DFT results

We ran TASK on In on Hf's site near the interface of amorphous HfO2 on amorphous InGaZn4O7 (2.6 Å into the amorphous HfO2 from interface 1, at a site bonded to 7 O) (remark: one site in one model; includes a wider rearrangement of the stack; involves a charge at which the stack's own anions bond to each other; the same calculation in HSE06 missed its lab check) and found that its (+1/-1) charge transition level above the VBM of amorphous InGaZn4O7 is 0.49 eV. We ran TASK on interstitial Ga near the interface of amorphous Al2O3 on amorphous InGaZn4O7 (4.6 Å into the amorphous Al2O3 from interface 2, bonded to 4 O at charge +3, bonded to 1 O at charge +1) (remark: one site in one model; a metastable level in HSE06; the same calculation in HSE06 missed its lab check) and found that its (+2/+1) charge transition level above the VBM of amorphous InGaZn4O7 is 2.13 eV.